Computed values

* H$_3$PO$_4$-induced splitting of the Si–N bond in a water-solvated silicon nitride cluster (Si(NHSiH$_3$)$_2$(OH)-NHSiH$_3$), 3 additional explicit water molecules, 1 M etchant, associative mechanism: r2SCAN-D4/SMD//B3LYP-D4 (remark: this method missed its lab check; the vibrations don't confirm a saddle; ωB97M-V's Si-N barriers are far below those from measured etch rates) Gibbs energy barrier at 25 °C (largest rise from the reactants or any minimum reached first) 41.1 kJ/mol, log10 of the Eyring rate per bond in s⁻¹ (25 °C, 1 mol/L of etchant) 5.6
* Ru(0001)-p(2×2)-O (θ = 1/4, hcp sites), Ru atom (bonded to 4 O) of intact adsorbed RuO4, 0.99 nm⁻² coverage: PBEsol ΔSCF on r2SCAN+rVV10 geometries (remark: not checked against measurements; partly dissociated, with a bond stretched by over 18%; at best metastable, as a reacted form is lower; less sure for a transition metal in a compound) core-level Ru 3d5/2 binding-energy shift (relative to Ru bonded to 4 O in gaseous RuO4, after adding the adsorbate-free surface's work function) -8.40 eV
* CoSi$_2$ (Fm$\bar{3}$m, cubic), freestanding (111) thin film (t = 0.61 nm), atomic layers: 6, termination: Si on Co (both surfaces), as-cut outer layer spacing: 0.77 Å, adsorbate: Cl (ordered, top surface), coverage: 8.2 atoms/nm²: RPBE on rescaled r2SCAN geometries (remark: not checked against measurements) adsorption energy per Cl atom (against ½ Cl2, negative if bound, without zero-point energy) -1.47 eV
* gas-phase dissociative ionization e⁻ + GeMe2I2 → GeMe2I⁺ + I + 2 e⁻: r2SCAN-D4//ωB97X-D3(BJ) (remark: not checked against measurements) thermochemical threshold energy at 0 K 9.68 eV
* [RuO(OH)$_4$](aq), distorted SPY-5, singlet: ωB97M-V/SMD//B3LYP-D4 with no outer waters HOMO energy -11.274 eV, LUMO energy (may be a diffuse state) -1.442 eV, continuum solvation energy -49.8 kJ/mol, dipole moment 0.60 D
* wurtzite Al0.75Sc0.25N with Gd on 4.17% of the cation sites, stress-free, one quasi-random Al34Sc12Gd2N48 cell: r2SCAN (remark: the same calculation in r2SCAN+rVV10 missed its lab check) optical permittivity perpendicular to c 4.94, optical permittivity along c 5.11
* freestanding Hf$_{0.5}$Zr$_{0.5}$O$_2$ membrane with (001) faces and 6 cation layers, derived from the polar oIII polymorph (Pca2_1), polar axis c, Hf and Zr in alternate planes, at -3% biaxial strain, bare, faces named by its polarization as cut: r2SCAN+rVV10 (remark: this method missed its lab check; the film left that phase as it relaxed, and what it became depends on the search) change from the bulk in the spacing between cation layers 1 and 2 (counted from the polarization's positive face) 3.1 %, change from the bulk in the spacing between cation layers 2 and 3 (counted from the polarization's positive face) 2.0 %, change from the bulk in the spacing between cation layers 3 and 4 (counted from the polarization's positive face) 1.6 %, change from the bulk in the spacing between cation layers 4 and 5 (counted from the polarization's positive face) 2.0 %, change from the bulk in the spacing between cation layers 5 and 6 (counted from the polarization's positive face) 3.1 %
* reduced-density amorphous InGaZnO$_4$ (ρ = 5.53 g cm⁻³), O atom (bonded to 2 Ga and 1 Zn; 3.26 Å from the defect) at interstitial H (charge -1; as a hydroxyl; nearest metals Ga at 2.3 Å, Zn at 2.6 Å, In at 2.8 Å, In at 2.8 Å and Zn at 2.9 Å): LAK on r2SCAN geometries (remark: such values missed their lab check; a learned potential made the glass; it may ionize in a larger cell; metals trap two of the electrons, and in HSE06 such forms are almost never as stable as charge +1; includes a lasting rearrangement of the glass) quadrupole coupling C_Q of ¹⁷O 5.27 MHz
* the reaction cyclo[CH2CH2CH2CH2CH]* → cyclo[CH2CH2CH2CHCH]* + H* on Si-terminated TaSi2(10-12): rev-vdW-DF2 (remark: not checked against measurements) reaction energy (each species adsorbed separately) 0.25 eV
* aqueous [PbF4(H2O)]²⁻, square pyramidal, singlet: ωB97M-V/SMD//B3LYP-D4 with 12 explicit outer waters total intrinsic atomic orbital charge on the outer waters -0.53 e
* Gd-doped wurtzite Al$_{0.83}$Sc$_{0.17}$N with Gd on 16.7% of cation sites, no applied stress, one quasirandom Al$_{32}$Sc$_8$Gd$_8$N$_{48}$ supercell, lowest-energy route found for polarity inversion of 48 f.u., path unconstrained: LDA (remark: not checked against measurements) switching barrier 44.6 meV per formula unit
* Si2N2O (Cmc21), Al on Si's site, charge 0, spin 1/2, about C1 symmetry, nucleus: Al with 1 O at 1.69 Å and 3 N at 1.80 to 1.93 Å, part of the defect, 1.93 Å from the atom with the most spin: PBEsol on HSE06 geometries quadrupole coupling eQVzz/h of ²⁷Al 11.0 MHz, net spin on the atom (in its Voronoi cell) -0.003 electrons
* amorphous oxide with a metal composition of In:Ga:Zn = 2:1:1, O atom (bonded to 1 In, 1 Ga and 1 Zn; 4.00 Å from the defect) at interstitial H (charge -1; as a hydroxyl; nearest metals Ga at 2.4 Å, In at 2.5 Å, In at 2.6 Å, Zn at 2.7 Å and In at 3.0 Å): LAK on r2SCAN geometries (remark: such values missed their lab check; a learned potential made the glass; it may ionize in a larger cell; metals trap two of the electrons, and in HSE06 such forms are almost never as stable as charge +1; the sign means little, as η is near 1) quadrupole coupling C_Q of ¹⁷O -4.48 MHz
* ($\bar{1}$11) face of monoclinic-phase HfO$_2$ hydroxylated to 2.3 terminal and 2.3 bridging OH nm⁻² with 2.3 coadsorbed H$_2$O nm⁻², surface Hf atom (bonded to 6 O, and to O of the adsorbate; 1.9 Å below the adsorbate-free surface's top heavy atom) beside reacted acetic acid (split into C2H3O2 (on Hf) and H (on O)), 0.76 nm⁻² coverage: PBEsol ΔSCF on r2SCAN+rVV10 geometries (remark: its lab check passed, but had no case like this; its calibration, in a metal, may not carry over; other products may be lower; less sure for a transition metal in a compound) core-level Hf 4f7/2 binding energy (from the vacuum level of the adsorbate-free surface, calibrated to one measured line) 20.67 eV
* amorphous oxide with a metal composition of In:Ga:Zn = 1:3:2, O atom (bonded to 2 Ga and 1 Zn at 1.86 to 1.98 Å), pristine, quenched model 5: r2SCAN (remark: such values missed their lab check; a learned potential made the glass) quadrupole coupling C_Q of ¹⁷O 5.29 MHz, field-gradient asymmetry η 0.57
* 4H-SiC (P6$_3$mc, hexagonal), Co on the Si site, 4H, hex. Si site, net charge +1, 1E+20 defects/cc, excl. free-carrier scattering, orientation avg.: PBEsol (partly with r2SCAN force constants) + T-matrix and Boltzmann transport (remark: the same calculation in r2SCAN missed its lab check on dopants that give free carriers; the defect's scattering is probably a little low; from a small supercell, whose images affect the defect strongly) lattice thermal conductivity at 300 K (with only the defect's force-constant change) 327 W/(m K)
* gas-phase dissociative ionization e⁻ + CoCp(CO) → CoCp⁺ + CO + 2 e⁻: B2GP-PLYP-D3(BJ)//ωB97X-D3(BJ) (remark: not checked against measurements) thermochemical threshold energy at 0 K 9.15 eV
* a-SiO$_2$ surface at a coverage of 4.1 OH/nm², band of the bend of OH bonded to Si (the 2nd highest in wavenumber of 3 such; one mode per cell) at the reacting site before the step O-H* + SiH3(NiPr2) → O-SiH3* + HNiPr2, cell area 1.5 nm²: r2SCAN+rVV10 (remark: not checked against measurements; one small patch, and a learned potential made the glass) infrared intensity (per cell, field normal to the surface) 20 km/mol
* hafnon (HfSiO$_4$), interstitial H atom, total magnetic moment 0 μB for q = +1 and 1 μB for q = 0: HISS + one-dimensional multiphonon theory with HSE06 coupling (remark: one charge is never the lowest (negative U); the carrier changes its orbital on the way; one vibration describes it poorly; from an extrapolated curve; other routes probably dominate; such values missed their lab check badly, and real capture can be far faster) direct multiphonon capture cross-section at 300 K (electron capture at charge +1) 7.2e-22 cm²
* the gas-phase reaction Zn(NMe2) → Zn + NMe2: a collision-limit estimate on PBE0-D3(BJ) (remark: not checked against measurements) log10 of an upper bound on the high-pressure rate constant in s⁻¹ (200 °C) 11.1, log10 of an upper bound on the high-pressure rate constant in s⁻¹ (300 °C) 11.8, log10 of an upper bound on the high-pressure rate constant in s⁻¹ (400 °C) 12.3
* amorphous oxide with a metal composition of In:Ga:Zn = 1:4:1, Ga atom (bonded to 4 O; 3.31 Å from the defect) at interstitial H (charge -1; as H on metal; nearest metals Ga at 1.5 Å, Zn at 1.7 Å, Ga at 2.9 Å, Ga at 3.3 Å and Ga at 3.4 Å): LAK on r2SCAN geometries (remark: such values missed their lab check; a learned potential made the glass; usually not the lowest form at this charge) quadrupole coupling C_Q of ⁷¹Ga -23.6 MHz
* Si(111) with one H on every top Si atom after H→Br exchange of 5.2 per nm², removal of one surface atom as SiBr2(g), 1.15 nm² surface cell: r2SCAN+rVV10 (remark: not checked against measurements; an upper bound) removal energy (at the easiest site found, with any ligands taken from the surface) 6.11 eV
* surface reaction MoBr$_4$_ads → MoBr$_3$_ads + Br_ads on Mo(110) with 8.0 × 10¹⁴ cm⁻² of preadsorbed N, surface cell area 1.12 nm²: RPBE//rev-vdW-DF2 (remark: an adsorbed state may be short-lived; the saddle has no imaginary mode on a rigid slab; the layer rearranges into a higher form than its reference, and a lower one may exist) reverse activation barrier from the separately adsorbed products 0.79 eV
* AlAs (F$\bar{4}$3m, cubic), intrinsic stacking fault (ISF) on (111), hole concentration 2×10²⁰ cm⁻³: PBEsol on r2SCAN geometries (remark: not checked against measurements) fault energy 17.2 mJ/m²